At the DFT-r2SCAN level, Cs2NaFeF6 in Fm-3m shows a theoretical direct band gap of 2.87 eV.